First-principles data

| Crystal | Case | Theory | Remark | Fermi contact hyperfine parameter a of ¹¹⁵In [MHz] | ¹¹⁵In anisotropic HF coupling A_aniso (A∥ = A_iso + 2A_aniso) [MHz] |
|---|---|---|---|---|---|
| cubic In2O3 | Mo-for-In substitution adjacent to a N-for-O substitution, charge +1, spin 1/2, on the In site with 6 O at a mean 2.19 Å, about C1 symmetry, nucleus: In with 6 O at 2.12 to 2.24 Å, 3.95 Å from the atom with the most spin | PBEsol on HSE06 geometries | not a gapped ground state in this method; the isotropic part lacks core polarization | 126 | 1.36 |